First-principles data

Task: estimate the r2SCAN ΔSCF on r2SCAN+rVV10 geometries result for a surface Ir atom (bonded to 9 Ir, and to 2 C of the adsorbate; 0.2 Å above the adsorbate-free surface's top heavy atom) beside intact adsorbed Ir(acac)3 on Ir(111) (clean surface) (surface concentration Γ = 0.63 nm⁻²) (remark: its lab check passed, but had no case like this).
Answer: core-level Ir 4f7/2 binding energy (from the Fermi level, calibrated to one measured line) 60.70 eV, core-level Ir 4f7/2 binding-energy shift (relative to the substrate's own line) -0.11 eV, initial-state part of the Ir 4f7/2 shift (relative to the substrate's own line) -0.35 eV and final-state (screening) part of the Ir 4f7/2 shift (relative to the substrate's own line) 0.24 eV